Calculated properties

r2SCAN shifted to the HSE06 gap predicts that WBa2O3F4 (Cc) has a refractive index extrapolated to infinite wavelength of 1.77, an ε_inf of 3.12, a 589 nm refractive index of 1.79, a long-wavelength birefringence of 0.055, a Δn at 589 nm of 0.061 and an Abbe value of 40.